First-principles data

crystal & symmetry & case & functional & result \\
\hline
trigonal ordered Ti0.8Zr0.2Te2 & P-3m1, trigonal & - & LDA & electronic density of states near the Fermi level (within about 0.4 eV) 0.536 states/eV per atom \\
monoclinic Co3Au3Sn2 & Pm, monoclinic & +2% uniaxial strain along [010] & HSE12s & electronic density of states near the Fermi level (within about 0.4 eV) 0.247 states/eV per atom; maximum local spin moment 1.984 Bohr magnetons \\